Within DFT-LDA, Cs2Hg3Ge2S8 in P-1 is found to have a calculated widest gap near the Fermi level of 1.831 eV and a calculated gap between filled and empty levels of 1.831 eV.
Within HSE12, a neutral vacancy on the Se sublattice in a sheet of ordered W0.5Mo0.5S1.5Se0.5 (supercell of 36 atoms) is found to have a calculated widest gap near the Fermi level of 1.991 eV and a calculated gap between filled and empty levels of 1.991 eV.
chromyl fluoride (CrO2F2) in P21/c was studied in DSH (remark: doubtful: this method may have relaxed the cell to another structure than the given one), where its calculated widest gap near the Fermi level equals 7.184 eV and its calculated gap between filled and empty levels equals 7.184 eV.
Within hybrid DFT (HSE06), a neutral Ga vacancy (site 1 of 3) in Ga7N3As4 in R3 (42-atom cell) is found to have a calculated widest gap near the Fermi level of 0.299 eV and a calculated gap between filled and empty levels of 0.000 eV.
Within HISS, a neutral vacancy on the Ga sublattice (site 1 of 7) in ordered In0.125Ga0.875Te0.25Se0.75 in P1 (supercell of 32 atoms) is found to have a calculated widest gap near the Fermi level of 0.976 eV and a calculated gap between filled and empty levels of 0.000 eV.
Within hybrid DFT (HSE06), AgF2H in R-3m is found to have a calculated widest gap near the Fermi level of 3.607 eV and a calculated gap between filled and empty levels of 3.607 eV.
Ga4NPAs2 in P-4m2 was studied in r²SCAN+D3(BJ), where its calculated widest gap near the Fermi level equals 0.428 eV and its calculated gap between filled and empty levels equals 0.428 eV.
A Te-for-I substitution in RbSr2O6I in R-3 (sublattice concentration 1/4) was studied in r²SCAN+D3(BJ)-ATM, where its calculated widest gap near the Fermi level equals 3.234 eV and its calculated gap between filled and empty levels equals 0.023 eV.
A Cl-for-Br substitution (site 2 of 2) in CaH2PbO2Br2 in Cm (sublattice concentration 1/8) was studied in DD-PBE0, where its calculated widest gap near the Fermi level equals 4.969 eV and its calculated gap between filled and empty levels equals 4.969 eV.
Within DSH, a neutral vacancy on the Zn sublattice in Zn3Ga2Se6 in R3 (supercell of 44 atoms) is found to have a calculated widest gap near the Fermi level of 2.027 eV and a calculated gap between filled and empty levels of 2.027 eV.
Within DD-PBE0, Cs3YF6 in P-1 is found to have a calculated widest gap near the Fermi level of 11.26 eV and a calculated gap between filled and empty levels of 11.26 eV.
A neutral As antisite on the In site (site 2 of 4) in ordered InAs0.875Sb0.125 in R3 (supercell of 32 atoms) was studied in hybrid DFT (HSE06), where its calculated widest gap near the Fermi level equals 0.582 eV and its calculated gap between filled and empty levels equals 0.582 eV.
Al3BP3As in Pmm2 was studied in HISS, where its calculated widest gap near the Fermi level equals 1.656 eV and its calculated gap between filled and empty levels equals 1.656 eV.
Within hybrid DFT (HSE06), a Rh-for-P substitution in chalcopyrite-type CuPN2 (with 25% rhodium) is found to have a calculated widest gap near the Fermi level of 1.141 eV and a calculated gap between filled and empty levels of 0.984 eV.
Within DFT (r2SCAN), a Zr-for-Y substitution in YGaF6 in Fm-3m (sublattice concentration 1/8) is found to have a calculated widest gap near the Fermi level of 7.387 eV and a calculated gap between filled and empty levels of 0.000 eV.
A Cd-for-Na substitution in NaAgF2 in P63/mmc (sublattice concentration 1/8) was studied in hybrid DFT (HSE06), where its calculated widest gap near the Fermi level equals 2.856 eV and its calculated gap between filled and empty levels equals 0.000 eV.
A neutral vacancy on the Zn sublattice (site 1 of 8) in ordered ZnS0.375Te0.625 in Pm (supercell of 32 atoms) was studied in hybrid DFT (HSE06), where its calculated widest gap near the Fermi level equals 1.795 eV and its calculated gap between filled and empty levels equals 0.000 eV.
A neutral Hg vacancy in Ba2HgPSb in P-1 (30-atom cell) was studied in hybrid DFT (HSE06), where its calculated widest gap near the Fermi level equals 0.970 eV and its calculated gap between filled and empty levels equals 0.970 eV.
A neutral Mg-on-Al antisite in Mg2CrAl3S8 in R-3m (28-atom cell) was studied in DFT (PBEsol), where its calculated widest gap near the Fermi level equals 0.994 eV and its calculated gap between filled and empty levels equals 0.000 eV.
Within hybrid DFT (HSE06), Al2SnTe in I-42d is found to have a calculated widest gap near the Fermi level of 1.648 eV and a calculated gap between filled and empty levels of 1.648 eV.
NaScP2S6 in Fdd2 was studied in DFT-LDA, where its calculated widest gap near the Fermi level equals 2.502 eV and its calculated gap between filled and empty levels equals 2.502 eV.
In experiments on undoped As2Te3 (C2/m), the band gap is 1.0 eV (298 K). A Cd-for-Te substitution (site 3 of 3) in alpha-arsenic telluride in C2/m (sublattice concentration 1/18) was studied in r²SCAN+rVV10, where its calculated widest gap near the Fermi level equals 0.385 eV and its calculated gap between filled and empty levels equals 0.385 eV.
A Cd-for-In substitution (site 2 of 4) in ordered In0.5Al0.5P0.375As0.625 in Cm (sublattice concentration 1/8) was studied in r²SCAN+D3(BJ), where its calculated widest gap near the Fermi level equals 1.264 eV and its calculated gap between filled and empty levels equals 0.000 eV.
Measurements on undoped HfO2 (phase not stated) find a band gap of 5.8 eV (approximate). Within hybrid DFT (HSE06), a Pb-for-Hf substitution in cotunnite hafnium oxide (sublattice concentration 1/8) is found to have a calculated widest gap near the Fermi level of 2.930 eV and a calculated gap between filled and empty levels of 2.930 eV.
Within hybrid DFT (HSE06), Bi6WO12 in R-3 is found to have a calculated widest gap near the Fermi level of 3.562 eV and a calculated gap between filled and empty levels of 3.562 eV.
Within TASK, an Ir-for-Rh substitution (site 2 of 2) in SrRh2P2 in P3221 (sublattice concentration 1/12) is found to have a calculated widest gap near the Fermi level of 0.213 eV and a calculated gap between filled and empty levels of 0.213 eV.
When undoped Zn2SiO4 (willemite, R-3) is measured, the band gap is 5.4 eV. A Br-for-O substitution in zinc silicate phase II (sublattice concentration 1/16) was studied in hybrid DFT (HSE06), where its calculated widest gap near the Fermi level equals 3.800 eV and its calculated gap between filled and empty levels equals 0.000 eV.
A Ge-for-Bi substitution in orthorhombic bismuth metasilicate in Cmc21 (sublattice concentration 1/8) was studied in hybrid DFT (HSE06), where its calculated widest gap near the Fermi level equals 2.134 eV, its calculated gap between filled and empty levels equals 2.134 eV, its net spin moment of the cell equals 1 μB and its largest spin moment on one atom equals 0.182 μB.
Within TM, the neutral O interstitial in ordered Cs0.75Rb0.25Br in I4/mmm (supercell of 32 atoms) is found to have a calculated widest gap near the Fermi level of 2.899 eV and a calculated gap between filled and empty levels of 2.899 eV.
The neutral Pb self-interstitial in PbCd5S2Se4 in Cm (supercell of 36 atoms) was studied in GW (G0W0 from r²SCAN), where its calculated widest gap near the Fermi level equals 1.218 eV and its calculated gap between filled and empty levels equals 1.218 eV.
A neutral vacancy on the Te sublattice (site 6 of 6) in ordered Hg0.5Zn0.5Te in P1 (supercell of 24 atoms) was studied in TASK, where its calculated widest gap near the Fermi level equals 1.579 eV and its calculated gap between filled and empty levels equals 1.579 eV.
Within DFT (r2SCAN), a neutral vacancy on the N sublattice in CaMn2NAs in Cmcm (supercell of 30 atoms) is found to have a calculated widest gap near the Fermi level of 0.471 eV and a calculated gap between filled and empty levels of 0.000 eV.